Calculated properties

DFT-r2SCAN run on BaRh2P2 (space group I4/mmm, #139) finished: Cel = 2.0 J/(mol K)